Calculated properties

Formula & System & Theory & Remark & Isotropic ¹¹⁵In hyperfine coupling a [MHz] & Axial ¹¹⁵In hyperfine coupling b (A∥ = a + 2b) [MHz] \\
\hline
bixbyite In2O3 & (Zn_In–Hf_In) defect complex, charge +1, spin 1/2, on the In site with 6 O at a mean 2.19 Å and the In site with 6 O at a mean 2.19 Å, about C1 symmetry, nucleus: In with 6 O at 2.12 to 2.26 Å, 2.26 Å from the atom with the most spin & HSE & a lower, rearranged state exists; the isotropic part lacks core polarization & -72.7 & -1.04 \\